Calculated properties

Crystal; Case; Functional; Remark; ZPE correction to E_a,fwd with ordinary hydrogen (protium) [eV]; Zero-point vibrational energy (ZPVE) correction to the forward barrier height, deuterium case [eV]; Change in reverse barrier height due to zero-point energy, H case [eV]; ZPVE correction to the reverse reaction barrier with D [eV]; ZPE correction to the reaction energy (H) [eV]; Zero-point vibrational energy (ZPVE) correction to the energy of reaction, deuterium case [eV]
a Si dangling bond (backed by two Si and one O) near the interface of SiO2 on Si(001) (model 3); 0.7 Å into the Si from interface 2, total charge 0, reaction: Si• + H2O → Si-OH + H; r2SCAN; "one path at one site in one model; the bonds that change differ from those named; the released atom ends up bonded, not free; only one step of a longer route, starting from an intermediate; only H's modes are counted; not checked against measurements"; -0.174; -0.123; -0.080; -0.057; -0.095; -0.067